First-principles data

We ran hybrid DFT (HSE06) on a random alloy of Mg₀.₇₅Mn₀.₂₅V₂O₄ (space group No. 88) and found that its calculated band gap is 2.66 eV.
When a random alloy of ZrSe₂.₆₆₇S₀.₃₃₃ (space group No. 11) is calculated with hybrid DFT (HSE06), the calculated band gap is 1.16 eV.
When VF4 (space group Pmna) is calculated with r2SCAN+U+rVV10, the calculated band gap is 2.06 eV.
When a random alloy of Si₀.₉₃₃Ir₀.₀₆₇C (space group No. 216) is calculated with hybrid DFT (HSE06), the calculated band gap is 0.50 eV.
We ran hybrid DFT (HSE06) on a random alloy of Cu₂Cd₀.₆Zn₀.₄GeTe₄ (space group No. 121) and found that its calculated band gap is 0.56 eV.
When a random alloy of CdS₀.₁₁₄Se₀.₈₈₆ (space group No. 186) is calculated with hybrid DFT (HSE06), the calculated band gap is 1.64 eV.
When a random alloy of Hf0.741Zr0.259Se2 (space group P-3m1) is calculated with hybrid DFT (HSE06), the calculated band gap is 1.09 eV.
We ran hybrid DFT (HSE06) on a random alloy of Pd₀.₇₅Ir₀.₂₅F₄ (space group No. 43) and found that its calculated band gap is 0.64 eV.
We ran hybrid DFT (HSE06) on a random alloy of Bi2S1.5Se1.5 (space group Pnma) and found that its calculated band gap is 1.74 eV.
When a random alloy of Fe₁.₇₅In₀.₂₅O₃ (space group No. 167) is calculated with hybrid DFT (HSE06), the calculated band gap is 3.41 eV.
When NaAg2TcF8 (space group P2/m) is calculated with r2SCAN+rVV10, the calculated band gap is 0.17 eV.
We ran hybrid DFT (HSE06) on a random alloy of Cu₂CdGeTe₃Se (space group No. 121) and found that its calculated band gap is 0.73 eV.